Formula & Case & Theory & Remark & Lowest segregation energy E$_{seg}$,min with respect to the most stable solute site in bulk Ru (negative if bound) [eV] \\
\hline
Co guest atoms at the symmetric (11$\bar{2}$2)[1$\bar{1}$00] tilt boundary of hcp Ru & areal solute density 1.06 atoms/nm² & PBEsol & the same calculation in r2SCAN missed its lab check & -0.10 \\